Simulation summary

| formula | symmetry | lab value | method | remark | computed Eg [eV] |
|---|---|---|---|---|---|
| MoGaGe | P3212 | - | r²SCAN | - | 0.00 |
| CaCuSb | P-6m2 | - | HSE | - | 0.00 |
| Ta₃Nb₄Mo₂ intermetallic | #12 | - | r²SCAN | - | 0.00 |
| ordered Ba₀.₇₅Ca₀.₂₅S | #123 | - | HSE | - | 3.02 |
| Ba₂Zn₄Ga₃Sn intermetallic | #115 | - | r²SCAN | - | 0.00 |
| Pd₉Ge₂Bi | #123 | - | r²SCAN | - | 0.00 |
| copper neptunium chloride (CuNpCl₆) | #12 | - | r²SCAN+rVV10 | - | 0.75 |
| Ba(VO)₂(AsO₄)₂ | #9 | - | HSE | - | 3.83 |
| CaVP₄O₁₂ | #15 | - | HSE | - | 3.95 |
| magnesium technetium bromide (MgTcBr₆) | #162 | - | HSE | - | 2.44 |
| Sm₂B₄O₉ | #2 | - | r²SCAN | 4f levels left out | 6.06 |
| SrZn(CN2)2 | Cmcm | - | GW (G0W0 from r²SCAN) | - | 5.35 |
| barium strontium zinc selenide (BaSrZnSe₃) | #62 | - | r²SCAN+rVV10 | - | 2.29 |
| Pd(BF₄)F | #15 | - | HSE | - | 3.15 |
| Ce₂PaO₄Se | #123 | - | r²SCAN+U | - | 0.00 |
| SiC | #186 | SiC (phase not stated): band gap 3.25 eV | HSE | - | 2.87 |